| Formula | Symmetry | Functional | Remark | Energy of mixing ΔE_mix (reference states: ZrRh and ZrRu, both in space group Cmcm) [meV/atom] |
|---|---|---|---|---|
| RhRuZr2 | Amm2, orthorhombic | rVV10 | doubtful: it includes the strain energy of another functional's geometry | -18.61 |